Calculated properties

## cubic Ba2ScSbO6 in Fm-3m, phosphorus substituting for oxygen (PO), 1-in-24 replacement
PBEsol results
total spin moment per cell: 1 μB
largest single-site spin moment (m_max): 0.383 μB

## tetragonal CoAl2 in P4/mmm, neutral aluminum vacancy defect (VAl), 24 atoms per supercell
HSE06 results
electronic DOS in a window of about ±0.4 eV centered on the Fermi energy: 0.271 states/eV per atom

## rhombohedral ScInSe2 in R3m, (11-20) surface, 7.6 Å thick layer
HSE06 results
electron affinity (EA): 3.77 eV

## orthorhombic Co2Pt6Ni in Fmmm, neutral platinum vacancy defect (VPt) (next to 3 Co, 1 Ni and 8 Pt), 27 atoms per supercell
LDA results
electronic DOS in a window of about ±0.4 eV centered on the Fermi energy: 1.340 states/eV per atom
spin polarization around the Fermi energy: -33.95 %
total spin moment per cell: 19.34 μB
largest single-site spin moment (m_max): 1.991 μB